When the C_O-C_O associate in α-Al₂O₃ (in its lowest form at each charge) is calculated with HSE06 (remark: the supercell may bias an open shell's anisotropy; not checked against measurements), the transition level above the valence band top at a hydrostatic volume change of -1.5% (+1/0) is 4.085 eV, the transition level above the valence band top at a hydrostatic volume change of +1.5% (+1/0) is 4.139 eV, the transition level above the valence band top at -2% biaxial strain in the (001) plane (+1/0) is 4.131 eV, the transition level above the valence band top at -1% strain under uniaxial stress along [100] in the most favourable orientation (+1/0) is 4.083 eV and the transition level above the valence band top at +1% strain under uniaxial stress along [100] in the most favourable orientation (+1/0) is 4.053 eV.
When the V_O-Hf_Al associate in rhombohedral AlLaO₃ in R-3c, no. 167 (in its lowest form at each charge) is calculated with HSE06 (remark: rough, as the host's stress is far from linear; the supercell may bias an open shell's anisotropy; not checked against measurements), the transition level above the valence band top at a hydrostatic volume change of -1.5% (0/-1) is 5.208 eV, the transition level above the valence band top at a hydrostatic volume change of +1.5% (0/-1) is 5.179 eV and the transition level above the valence band top at +2% biaxial strain in the (001) plane (0/-1) is 5.099 eV.